DFT results

PBE0-D3(BJ)//ωB97X-D3(BJ) predicts that the gas-phase dissociative ionization e⁻ + PH2(SMe) → PH2 + SMe⁺ (rearranged) + 2 e⁻ (remark: not checked against measurements) has a thermochemical threshold energy at 0 K of 10.70 eV. B2GP-PLYP-D3(BJ)//ωB97X-D3(BJ) predicts that the gas-phase ion-pair formation e⁻ + Zr(GeH3)(NMe2)3 → Zr(NMe2)3⁺ + GeH3⁻ + e⁻ (remark: not checked against measurements) has a thermochemical threshold energy at 0 K of 6.63 eV.